Cs2SnPbF6 in P4/mmm was studied in PBEsol, where its mixing enthalpy with respect to Pm-3m CsPbF3 and Pm-3m CsSnF3 equals 0.250 meV per atom.